Computed values

r2SCAN, harmonic gives Ho4PdZn3 (P4/mmm) a single-axis r.m.s. atomic displacement √⟨u²⟩ of Zn at T = 298 K (r2SCAN meta-GGA) of 0.116 angstrom. r2SCAN+rVV10, harmonic predicts that Bi4Sr3Zn2 (C2/m) has a single-axis r.m.s. atomic displacement √⟨u²⟩ of Zn at T = 298 K (r2SCAN meta-GGA) of 0.133 angstrom.